Simulation summary

tetragonal TiNi9Sb2 (space group P4/mmm, no. 123), neutral Ni monovacancy (VNi) (site 3 of 4), supercell of 48 atoms / r2SCAN / mean outward shift of the defect site's first shell of neighbours -0.008 Å / largest shift of a host atom 0.064 Å
PtNi2 (space group C2/m) / MEAM (force field) / volume 12.3 Å³/atom
tetragonal Pt2SeS (space group P4/mmm, no. 123) / SevenNet-l3i5 (machine-learned potential) / shear modulus (Hill average) 30.59 GPa / Young's modulus (Hill average) 85.42 GPa / energy of mixing from PtS and PtSe in the Fm-3m structure 12.49 meV/atom / Poisson's ratio (Hill average) 0.397 / longitudinal speed of sound in a polycrystal 3.885 km/s / transverse speed of sound in a polycrystal 1.609 km/s
monoclinic Ta5Nb2MoC8 (space group C2/m, no. 12) / HSE06 / density of states within about 0.4 eV of the Fermi level 0.272 states/eV per atom
monoclinic zirconium tritelluride (space group P21/m, no. 11), sheet, thickness of 2 layers / r²SCAN+SOC / density of states within about 0.2 eV of the Fermi level 0.256 states/eV per atom
Hf5In2, (100) film, about 13 Å thick ({211} on the underlying cubic axes), with Sc for the outermost Hf / HSEsol+SOC / density of states within about 0.2 eV of the Fermi level 0.736 states/eV per atom
rhombohedral Rh2Co3(10-11) slab (space group R-3m, no. 166), thickness t = 11.2 Å / optPBE-vdW / work function 4.83 eV
tetragonal Ta4NbGe3 (space group I4/mcm, no. 140) / SevenNet-l3i5 (machine-learned potential) / shear modulus (Hill average) 62.83 GPa / Young's modulus (Hill average) 170.1 GPa / Poisson's ratio (Hill average) 0.353 / longitudinal speed of sound in a polycrystal 4.666 km/s / transverse speed of sound in a polycrystal 2.222 km/s / elastic Debye temperature 290.1 K